Zn$_6$Cd$_3$Se$_3$AsTe$_5$ (space group P1) (short dopant–dopant distance) was studied in hybrid DFT (HSE06) (remark: doubtful: it includes the strain energy of another functional's geometry), where its pairwise interaction energy ΔE$_{int}$ (positive = repulsive) equals 0.062 eV.
Hf$_{15}$B$_3$C$_2$N$_{10}$ (space group Cm) (distant pair) was studied in HSE12s (remark: doubtful: it includes the strain energy of another functional's geometry), where its pairwise interaction energy ΔE$_{int}$ (positive = repulsive) equals 0.039 eV.